orthorhombic AlHg2KTe4 in I222, (100) surface by r2SCAN → surface energy γ 0.11 J/m²
orthorhombic Cd3K2Te4 in Pnma, temperature: 300 by Boltzmann equation in r2SCAN+rVV10 → lattice thermal conductivity (κ_xx + κ_yy + κ_zz)/3 at room temperature (r2SCAN, BTE) 0.53 W/(m K), r2SCAN BTE phonon thermal conductivity κ_ph in the direction of poorest heat conduction at room temperature 0.40 W/(m K), κ_L,max/κ_L,min at room temperature (r2SCAN, BTE) 1.60, mean relative phonon linewidth at room temperature (dispersion-corrected r2SCAN) 4.9 %, off-diagonal share of the phonon thermal conductivity at room temperature (r2SCAN including dispersion interactions) 28 %
ScZrNi4B4C2 in P4mm, (112) surface, no spin by r2SCAN → surface energy γ 1.84 J/m²
orthorhombic As2Ca2GeLa3N in Cmcm by r2SCAN → density 5.48 g/cm^3, formation energy with respect to competing phases 30 meV atom⁻¹, energy of cohesion 4.76 eV per atom, electronic DOS g(E_F) 0.04 per eV per atom
orthorhombic AuNaSb2 in Pna21 by HSE06 → computed energy gap 0.46 eV
cubic BrMoS in F-43m, temperature: 900, bands: hse06, carriers: electrons, doping: 19 by AMSET without the carriers' screening of phonons (r2SCAN's bands fitted to HSE06's, with spin-orbit coupling) → electron mobility at 900 K (AMSET) 21 cm²/(V s), μ_e (AMSET, 900 K, second-best axis) 21 cm²/(V s), relative contribution of polar optical phonons to electron scattering in the pure crystal at 900 K 82 %, electron POP scattering rate at 900 K (undoped crystal) 74.3 per ps, AMSET carrier mobility at an n-type doping level of 10¹⁹ cm⁻³ and T = 900 K 16 cm²/(V s), σ (AMSET, n_e = 10¹⁹ cm⁻³, T = 900 K) 26 S/cm
monoclinic C4LaSr in C2/m by r2SCAN → density 4.25 g/cm^3, energy of cohesion 6.24 eV per atom, electronic DOS g(E_F) 0.19 per eV per atom
ScZn3 in Pm-3m by r2SCAN → V/N 16.4 Å³ per atom
monoclinic BiNa2S4Sb in P21/m by r2SCAN, of the electrons alone, at long wavelengths → n_max − n_min 0.767, index of refraction 2.754
tetragonal ordered ZnSb1.5As0.5 in P41, (001) surface by r2SCAN → surface energy γ 0.35 J/m²
Sr8LaHf3V6O27 in P-31m by r2SCAN → K_0 188 GPa
hexagonal AsSb in P63mc by HSE06 → E_form 0.03 eV per atom
orthorhombic Bi7Ga2O11 in Aem2, wavelength: 555, thickness: 200 by r2SCAN → a* (CIE 1976 L*a*b*) 2, CIELAB yellow-blue coordinate b* -6, C*_ab 6, integrated solar absorptance A_sol of an optically flat surface 72 %, visible light transmittance of a film 200 nm thick 6 %, photon-energy span of the hyperbolic band 0.65 eV
Gd5Sc3O12 in P1 by r2SCAN (remark: the magnetic order is undecided) → maximum local magnetic moment 6.84 μ_B, μ_0M 0.29 T, E(lowest non-FM order) − E(FM) -3 meV per magnetic atom
tetragonal Ca2O7V2 in P41212, (101) surface by r2SCAN → valence band maximum below the vacuum level 7.01 eV
cubic KZn13 in Fm-3c, spin-orbit: if heavy by phonons alone in r2SCAN, at 300 K → intrinsic (phonon-limited) resistivity ρ_e-ph at room temperature (r²SCAN plus SOC correction, if any) 14.02 micro-ohm cm, electronic mean free path ℓ at room temperature from r²SCAN, with any spin–orbit coupling correction included 23.1 nm
hexagonal HfN2Ta in P63/mmc by r2SCAN → density 14.57 g/cm^3, formation energy with respect to competing phases 169 meV atom⁻¹, energy of cohesion 7.45 eV per atom, electronic DOS g(E_F) 0.45 per eV per atom
cubic O7Si2W in Pa-3 by r2SCAN → shear modulus of elasticity 66 GPa, Young's modulus 171 GPa
tetragonal CuGa4Mg2 in P4/mmm, (111) surface by r2SCAN → surface energy γ 0.71 J/m²
MgAl10N2O19 in C2/m, element: N by the Bethe-Salpeter equation for an X-ray absorption spectrum (on r2SCAN's bands) → σ_abs at the first N K-edge XAS peak (BSE) 7.77 Mb
monoclinic Nb2SiTe4 in P21/c, temperature: 300 by r2SCAN+rVV10 → lattice thermal conductivity along the c axis at room temperature (BTE, r2SCAN) 18.14 W/(m K)
trigonal Al2MnSb2Te in P3m1, wavelength: 248 by HSE06 → HSE06 refractive index at 248 nm 2.47, Δn at 248 nm (HSE06 bands) 0.512
triclinic GeS4Tl2 in P-1 by r2SCAN+rVV10 → V/N 26.5 Å³ per atom
triclinic Al9P9PbS36Te2 in P1 by HSE06 → computed minimum direct band gap 1.95 eV